- tetragonal RuSn2 in I4/mcm: PBEsol+DMFT maximum dynamically screened moment of a d shell in the paramagnetic state 0.114 μB, largest instantaneous d-shell moment m_inst 1.457 μB, QP mass enhancement 1.138
- Ti4AuSnC2 in P-6m2, on the lattice of V4AuSnC2: PBEsol+DMFT maximum dynamically screened moment of a d shell in the paramagnetic state 0.121 μB, largest instantaneous d-shell moment m_inst 1.578 μB, QP mass enhancement 1.092
- tetragonal Pt3Rh in P4/mmm: PBEsol+DMFT maximum dynamically screened moment of a d shell in the paramagnetic state 0.255 μB, largest instantaneous d-shell moment m_inst 1.289 μB, QP mass enhancement 1.111
- rhombohedral InSSeTi in R3m, on the lattice of ZrInSeS: PBEsol+DMFT maximum dynamically screened moment of a d shell in the paramagnetic state 0.296 μB, largest instantaneous d-shell moment m_inst 1.535 μB, QP mass enhancement 1.251
- monoclinic FeGe3Se2Te2 in Cm: PBEsol+DMFT (remark: not the ground state) maximum dynamically screened moment of a d shell in the paramagnetic state 2.878 μB, largest instantaneous d-shell moment m_inst 2.983 μB
- CoAlSi in P21/m: PBEsol+DMFT maximum dynamically screened moment of a d shell in the paramagnetic state 0.086 μB, largest instantaneous d-shell moment m_inst 1.295 μB, QP mass enhancement 1.168
- monoclinic Ag2Au2Nb in Cm: PBEsol+DMFT maximum dynamically screened moment of a d shell in the paramagnetic state 0.578 μB, largest instantaneous d-shell moment m_inst 1.900 μB, QP mass enhancement 1.314
- Pd2PtSn in P4/mmm: PBEsol+DMFT maximum dynamically screened moment of a d shell in the paramagnetic state 0.013 μB, largest instantaneous d-shell moment m_inst 0.705 μB, QP mass enhancement 1.035